First-principles data

CsCd(NO<sub>2</sub>)<sub>3</sub> (R3, No. 146) | DFT-r2SCAN | 2p-projected electron count per O site in the occupied bands: 4.5 | occupied O 2p band centre relative to the VBM: -4.22 eV
LiLu<sub>2</sub>IrO<sub>6</sub> (P2<sub>1</sub>/c, No. 14) | DFT-r2SCAN | 2p-projected electron count per O site in the occupied bands: 4.9 | occupied O 2p band centre relative to the VBM: -3.70 eV
BaZnCoF<sub>6</sub> (C2/c, No. 15) | r2SCAN+U | 5p-projected electron count per Ba site in the occupied bands: 6.0 | occupied Ba 5p band centre relative to the VBM: -10.77 eV | 3d-projected electron count per Zn site in the occupied bands: 10 | occupied Zn 3d band centre relative to the VBM: -4.12 eV | 3d-projected electron count per Co site in the occupied bands: 7.1 | occupied Co 3d band centre relative to the VBM: -2.08 eV
CaZn<sub>3</sub>V<sub>4</sub>O<sub>12</sub> (P-1, No. 2) | r2SCAN+U | 3d-projected electron count per Zn site in the occupied bands: 9.9 | occupied Zn 3d band centre relative to the VBM: -6.09 eV | 3d-projected electron count per V site in the occupied bands: 2.9 | occupied V 3d band centre relative to the VBM: -3.84 eV | 2p-projected electron count per O site in the occupied bands: 5.1 | occupied O 2p band centre relative to the VBM: -4.15 eV
V2Cu3Ga8 (I-43d) | DFT-r2SCAN | 3d-projected electron count per V site in the occupied bands: 4.2 | V 3d-band center vs. E<sub>F</sub> (occupied states): -1.47 eV | 3d-projected electron count per Cu site in the occupied bands: 9.7 | Cu 3d-band center vs. E<sub>F</sub> (occupied states): -3.61 eV | 4s-projected electron count per Ga site in the occupied bands: 1.1 | Ga 4s-band center vs. E<sub>F</sub> (occupied states): -6.55 eV
CrB-type HfPt | DFT-r2SCAN | 5d-projected electron count per Hf site in the occupied bands: 2.9 | Hf 5d-band center vs. E<sub>F</sub> (occupied states): -3.00 eV | 5d-projected electron count per Pt site in the occupied bands: 8.8 | Pt 5d-band center vs. E<sub>F</sub> (occupied states): -4.22 eV
Ba<sub>2</sub>LaAu<sub>6</sub> (P6/mmm, No. 191) | DFT-r2SCAN | 5p-projected electron count per Ba site in the occupied bands: 6.0 | Ba 5p-band center vs. E<sub>F</sub> (occupied states): -13.81 eV | 5d-projected electron count per La site in the occupied bands: 2.1 | La 5d-band center vs. E<sub>F</sub> (occupied states): -2.83 eV | 4f-projected electron count per La site in the occupied bands: 0.2 | La 4f-band center vs. E<sub>F</sub> (occupied states): -2.32 eV
Zr<sub>4</sub>RuBi<sub>2</sub> (I4/mcm, No. 140) | DFT-r2SCAN | 6p-projected electron count per Bi site in the occupied bands: 3.7 | Bi 6p-band center vs. E<sub>F</sub> (occupied states): -2.82 eV
Rb<sub>6</sub>CuSi<sub>2</sub>O<sub>8</sub> (P-1, No. 2) | r2SCAN+U | 4p-projected electron count per Rb site in the occupied bands: 6.0 | occupied Rb 4p band centre relative to the VBM: -10.23 eV | 3d-projected electron count per Cu site in the occupied bands: 9.3 | occupied Cu 3d band centre relative to the VBM: -3.70 eV | 3p-projected electron count per Si site in the occupied bands: 0.9 | occupied Si 3p band centre relative to the VBM: -3.64 eV
Ba<sub>2</sub>PtSn<sub>2</sub> (C2/m, No. 12) | DFT-r2SCAN | 5p-projected electron count per Sn site in the occupied bands: 3.4 | Sn 5p-band center vs. E<sub>F</sub> (occupied states): -2.01 eV
La6Ru2In (C2/m) | DFT-r2SCAN | 5d-projected electron count per La site in the occupied bands: 2.2 | La 5d-band center vs. E<sub>F</sub> (occupied states): -1.59 eV | 4f-projected electron count per La site in the occupied bands: 0.2 | La 4f-band center vs. E<sub>F</sub> (occupied states): -1.44 eV | 4d-projected electron count per Ru site in the occupied bands: 7.3 | Ru 4d-band center vs. E<sub>F</sub> (occupied states): -2.13 eV
LaInGe (P3m1, No. 156) | DFT-r2SCAN | 5d-projected electron count per La site in the occupied bands: 2.1 | La 5d-band center vs. E<sub>F</sub> (occupied states): -2.48 eV | 4f-projected electron count per La site in the occupied bands: 0.2 | La 4f-band center vs. E<sub>F</sub> (occupied states): -1.66 eV | 5s-projected electron count per In site in the occupied bands: 1.1 | In 5s-band center vs. E<sub>F</sub> (occupied states): -6.06 eV
Li<sub>4</sub>PbFeO<sub>6</sub> (C2, No. 5) | r2SCAN+U | 2p-projected electron count per O site in the occupied bands: 5.1 | occupied O 2p band centre relative to the VBM: -2.53 eV
C<sub>18</sub>H<sub>13</sub>F<sub>3</sub>INO<sub>2</sub> (P-1, No. 2) | r2SCAN+rVV10 | 2p-projected electron count per C site in the occupied bands: 2.6 | occupied C 2p band centre relative to the VBM: -5.22 eV | 1s-projected electron count per H site in the occupied bands: 0.7 | occupied H 1s band centre relative to the VBM: -5.66 eV | 2p-projected electron count per O site in the occupied bands: 4.1 | occupied O 2p band centre relative to the VBM: -4.63 eV
La<sub>2</sub>MgSnC (P4/mmm, No. 123) | DFT-r2SCAN | 5d-projected electron count per La site in the occupied bands: 2.1 | 4f-projected electron count per La site in the occupied bands: 0.2 | La 4f-band center vs. E<sub>F</sub> (occupied states): -1.26 eV | 5s-projected electron count per Sn site in the occupied bands: 1.4 | Sn 5s-band center vs. E<sub>F</sub> (occupied states): -6.87 eV | 5p-projected electron count per Sn site in the occupied bands: 3.2
Ba<sub>2</sub>Pd<sub>6</sub>SiSb (R-3m, No. 166) | DFT-r2SCAN | 5p-projected electron count per Ba site in the occupied bands: 6.0 | Ba 5p-band center vs. E<sub>F</sub> (occupied states): -13.83 eV | 4d-projected electron count per Pd site in the occupied bands: 9.5 | Pd 4d-band center vs. E<sub>F</sub> (occupied states): -2.97 eV | 3p-projected electron count per Si site in the occupied bands: 2.9 | Si 3p-band center vs. E<sub>F</sub> (occupied states): -3.59 eV
Sc<sub>5</sub>BiSb<sub>4</sub> (Immm, No. 71) | r2SCAN+rVV10 | 5s-projected electron count per Sb site in the occupied bands: 1.6 | Sb 5s-band center vs. E<sub>F</sub> (occupied states): -9.39 eV | 5p-projected electron count per Sb site in the occupied bands: 4.0 | Sb 5p-band center vs. E<sub>F</sub> (occupied states): -2.56 eV
Cm6IrCl11 (C2/m) | r2SCAN+rVV10 | Cm 6d electron count per atom (filled states): 1.6 | occupied Cm 6d band center relative to the VBM: -3.90 eV | Cm 5f electron count per atom (filled states): 7.2 | occupied Cm 5f band center relative to the VBM: -4.14 eV | 5d-projected electron count per Ir site in the occupied bands: 7.8 | occupied Ir 5d band centre relative to the VBM: -2.76 eV
RbTiO(PO4) (Pna21) | DFT-r2SCAN | 2p-projected electron count per O site in the occupied bands: 5.0 | occupied O 2p band centre relative to the VBM: -2.36 eV
SrCa<sub>2</sub>LaPt (P4/mmm, No. 123) | DFT-r2SCAN | 5d-projected electron count per La site in the occupied bands: 2.6 | La 5d-band center vs. E<sub>F</sub> (occupied states): -1.58 eV | 4f-projected electron count per La site in the occupied bands: 0.2 | La 4f-band center vs. E<sub>F</sub> (occupied states): -2.41 eV | 5d-projected electron count per Pt site in the occupied bands: 9.2 | Pt 5d-band center vs. E<sub>F</sub> (occupied states): -3.60 eV
SrMgPH (R-3m) | DFT-r2SCAN | 3p-projected electron count per P site in the occupied bands: 5.0 | occupied P 3p band centre relative to the VBM: -1.42 eV | 1s-projected electron count per H site in the occupied bands: 1.7 | occupied H 1s band centre relative to the VBM: -2.34 eV
C<sub>12</sub>H<sub>11</sub>NO<sub>7</sub> (P-1, No. 2) | r2SCAN+rVV10 | 2p-projected electron count per N site in the occupied bands: 1.9 | occupied N 2p band centre relative to the VBM: -7.40 eV
Ce2Ni5B4 (C2/m) | DFT-r2SCAN | 2p-projected electron count per B site in the occupied bands: 2.7 | B 2p-band center vs. E<sub>F</sub> (occupied states): -4.42 eV
LaHCl<sub>2</sub> (R3m, No. 160) | r2SCAN+rVV10 | 5d-projected electron count per La site in the occupied bands: 1.7 | 4f-projected electron count per La site in the occupied bands: 0.2 | occupied La 4f band centre relative to the VBM: -0.80 eV | 1s-projected electron count per H site in the occupied bands: 1.1 | occupied H 1s band centre relative to the VBM: -0.64 eV | 3p-projected electron count per Cl site in the occupied bands: 5.4